ωB97M-V//ωB97X-D3(BJ) predicts that the gas-phase proton-transfer reaction RuH₂(PF₃)₄ + HCl → RuHCl(PF₃)₄ + H₂ (remark: this method missed its lab check on transition metals' reaction enthalpies) has an enthalpy change of the reaction at 298 K of -11.8 kJ mol⁻¹, a reaction Gibbs energy Δ_rG at 100 °C and 1 bar of -1.3 kJ mol⁻¹, a reaction Gibbs energy Δ_rG at 200 °C and 1 bar of 1.3 kJ mol⁻¹, a reaction Gibbs energy Δ_rG at 300 °C and 1 bar of 3.8 kJ mol⁻¹ and a reaction Gibbs energy Δ_rG at 400 °C and 1 bar of 6.1 kJ mol⁻¹. DFT (r2SCAN) gives Ag segregated to the coincidence interface between Mo(110) and Ru(0001) (areal solute density 1/1.05 nm⁻², commensurate 15:16 surface cells, θ = 24.7°, ε(Ru) = 3%, 0.9%) (remark: not checked against measurements; an idealized interface, with no sites tried inside the Ru) an E_seg^FS (solute on the Ru fracture surface vs. substitutional in bulk Mo, negative if bound) of -1.84 eV. harmonic transition-state theory on rev-vdW-DF2 predicts that the dissociation of adsorbed WOCl₄ into adsorbed WCl₄ and O on W-covered, Si-terminated tetragonal WSi₂(112) (18.5 W nm⁻²) (slab cell with a surface area of 1.24 nm²) (remark: this method missed its lab check on clean surfaces' barriers; an adsorbed state may be short-lived; it may split as it lands; the barrier may be far too high, as the path may not begin at the reactant's lowest pose; the saddle has no imaginary mode on a rigid slab; the layer is metastable; may be too fast, as any rise to the separated fragments isn't counted; further bonds break past the saddle) has a log10(k_f/s⁻¹) at 200 °C of 4.5, a log10(k_f/s⁻¹) at 300 °C of 5.9 and a log10(k_f/s⁻¹) at 400 °C of 7.0. LAK on r²SCAN geometries predicts that a Zn atom (bonded to 4 O; 3.26 Å from the defect) at an O vacancy with one H 4.1 Å away (charge -1; as H on metal; the missing O was bonded to 2 In and 2 Zn; the metals nearest to the vacant site are Zn at 1.6 Å, In at 1.8 Å, In at 2.5 Å, In at 3.1 Å and Zn at 3.3 Å) in non-crystalline In-Zn oxide of metal composition In:Zn = 1:1 (remark: such values missed their lab check; a learned potential made the glass; metals trap two of the electrons, and in HSE06 such forms are almost never as stable as charge +1) has a zinc-67 quadrupolar coupling C_Q of 19.9 MHz. r²SCAN with HSE06 band edges predicts that rhodium at the aluminum position (RhAl) in yttrium aluminum garnet (Al₅Y₃O₁₂) (16a site, 6-fold coordinated by O, average neighbour distance 1.92 Å, with elemental reservoirs) (remark: not checked against measurements) has an E_form (E_F at midgap) of 6.42 eV and a favored charge state for the Fermi level at the gap center of 0.00 e. transition-state theory on r²SCAN+rVV10 predicts that the ligand transfer F* + AlH(CH3)2 → H* + AlF(CH3)2, which hands H to a top Si atom (originally bonded to 3 O and 1 F) on amorphous-phase SiO₂, θ(F) = 4.1 nm⁻² (1.45 nm² slab cell) (remark: this method missed its lab check on barriers; a higher saddle may lie on the way; one patch of a glass that a learned potential made; the surface is metastable, as it has a lower form) has a log10 of the rate per vacant site in s⁻¹ for barrier crossing from the gas phase, 1 Torr and 150 °C of 2.7, a log10 of the rate per vacant site in s⁻¹ for barrier crossing from the gas phase, 1 Torr and 250 °C of 2.3, a log10 of the rate per vacant site in s⁻¹ for barrier crossing from the gas phase, 1 Torr and 350 °C of 2.0, a log10 of the rate constant (s⁻¹) from the adsorbed state at 150 °C of 6.5, a log10 of the rate constant (s⁻¹) from the adsorbed state at 250 °C of 7.4 and a log10 of the rate constant (s⁻¹) from the adsorbed state at 350 °C of 8.1. r²SCAN ΔSCF on r²SCAN+rVV10 geometries predicts that a C atom (in CH3; bonded to 3 H, and to In of the surface) of the adsorbed product of the step InMe3 → InMe2* + Me* on bare InP (110) substrate (at a coverage of 0.68/nm²) (remark: not checked against measurements; the product may have lower forms) has a C 1s core-level shift relative to C bonded to 3 H and In in gas-phase InMe3 of -1.52 eV, an initial-state C 1s binding energy shift vs. C bonded to 3 H and In in gas-phase InMe3 of 0.31 eV and a final-state contribution to the C 1s core-level shift vs. C bonded to 3 H and In in gas-phase InMe3 of -1.83 eV. hybrid DFT (HSE06) predicts that a potassium interstitial defect (Kᵢ) in cubic TiSrO₃ (No. 221) (remark: a lower state may be missing; this method missed its lab check) has a maximum stable charge state, q_max of 1 e and a lowest value of q among the stable charge states of 0.00 e. r²SCAN+rVV10 predicts that the etch step (*Ge)2(*SiF)GeF + F2(g) → (*Ge)(*SiF)GeF2 + *GeF (F2 breaking the Ge-Ge back bond) on Si₀.₅Ge₀.₅(100)-(2×1), with one F on each dimer atom (1.22 nm² slab cell) (remark: not checked against measurements; one random arrangement of the alloy) has an adsorption energy of the reactant in the initial state, negative when bound of -0.28 eV. r²SCAN+rVV10 predicts that orthorhombic antipolar HfO₂ (space group No. 61, Pbca) containing scandium on 6.25% of its cation sites and charge-balancing oxygen vacancies on 1.56% of its O sites (lattice-matched to the polar phase's (111) plane under 0% biaxial strain, own minimum-energy orientation, cation disorder from a single Hf₃₀Sc₂O₆₃ SQS) has an effective coordination of Sc atoms of 6.3, an average bond length of Sc of 2.142 Å, an effective coordination of Hf atoms of 6.8, an average bond length of Hf of 2.133 Å, an effective coordination of O atoms of 3.5 and an average bond length of O of 2.132 Å. DFT (r2SCAN) gives bismuth at the titanium position (BiTi) in anatase (TiO₂) (M_tot = 1 μ_B at q = 0, M_tot = 0 μ_B at q = -1) (remark: one charge is never the lowest (negative U); the host also self-traps holes; from an extrapolated curve; such barriers missed their lab check, and real ones can be far lower) a classical barrier to hole trapping by the defect in charge state -1, from configuration-coordinate curves of 0.32 eV. RPBE on rescaled rev-vdW-DF2 geometries predicts that inward diffusion of P at the Si-terminated hexagonal MoSi2(10-11) surface (1.4 P atoms/nm², from its most stable site on the surface to that up to 2.15 Å deep) (remark: not checked against measurements; the saddle leads to a state with a displaced host atom) has a ZPE-uncorrected overall barrier of 4.50 eV. DFT (r2SCAN) predicts that beryllium at the silicon position (BeSi) in cubic CoSi₂ (No. 225) has a Be Bader charge of 1.55 e, a Be magnetic moment of 0 Bohr magnetons, a relaxation volume ΔV_rel of -1.8 Å^3, a shortest beryllium-cobalt distance of 2.31 Å and a shortest beryllium-silicon distance of 2.62 Å. HSE06 on r²SCAN geometries predicts that an O atom (bonded to 3 In and 1 Ga; to 2 In and 1 Ga without the defect; 2.60 Å from the defect) at an O vacancy holding one H (charge -1; as H on metal; the missing O was bonded to 2 In and 1 Ga; nearest metals Ga at 1.7 Å, In at 1.8 Å, In at 2.2 Å, Ga at 3.1 Å and Ga at 3.4 Å) in amorphous InGaZnO_x (In/Ga/Zn molar ratio 3/2/1) (remark: such values missed their lab check; a learned potential made the glass; it may ionize in a larger cell; metals trap two of the electrons, and in HSE06 such forms are almost never as stable as charge +1) has a ¹⁷O quadrupole coupling C_Q (eQV_zz/h) of 3.71 MHz. hybrid DFT (HSE06) predicts that Al on C's site next to Sn on C's site in C (Fd-3m) (charge 0, spin 1/2, about Cs symmetry, nucleus: Sn with 6 C at 1.95 to 2.42 Å and 1 Al at 2.32 Å, part of the defect, 2.13 Å from the atom with the most spin) (remark: the isotropic part lacks core polarization) has an isotropic ¹¹⁹Sn hyperfine coupling constant A_iso of -339 MHz and an axial component b of the tin-119 hyperfine tensor (A∥ = A_iso + 2b) of -31.3 MHz. DFT (r2SCAN) gives an H on metal at an O vacancy holding one H (charge -1; with two electrons trapped on metals) in amorphous In-Ga oxide (In:Ga = 3:1) (remark: such values missed their lab check, which had only other elements; a learned potential made the glass; most sites may ionize in a larger cell; some sites aren't minima in HSE06; some sites include a lasting rearrangement of the glass; most sites are probably less stable than at charge +1) an average absolute value of C_Q(²H) across 18 sites of 0.060 MHz, a smallest absolute ²H quadrupole coupling constant C_Q among 18 sites of 0.025 MHz, a largest ²H NMR quadrupolar coupling magnitude C_Q in a set of 18 sites of 0.094 MHz, a variability (1 SD) in the magnitude of the ²H QCC (C_Q) across 18 sites of 0.020 MHz, a magnitude of the ²H quadrupole coupling constant C_Q (e²qQ/h), mean of 5 sites bonded to 2 In of 0.060 MHz and a magnitude of the ²H quadrupole coupling constant C_Q (e²qQ/h), mean of 3 sites bonded to 3 In of 0.028 MHz.